We ran TASK on r2SCAN+rVV10 geometries on a ferroelectric o-phase (Pca21) Hf₀.₅Zr₀.₅O₂ (001) layer between two grounded W (110) contacts (8 cation planes thick, ordered alloy, bcc W strained to fit the film, abrupt single-domain model, polarization counted from cubic fluorite, with Al in place of all the outermost cations and 1/2 O removed for each outermost cation at its top interface, at the bottom electrode) (remark: the same calculation in r2SCAN+rVV10 missed its lab check; includes any change in the interface's bonding) and found that its switching-induced shift of the electron injection barrier (P away from minus toward the electrode) is -0.59 eV.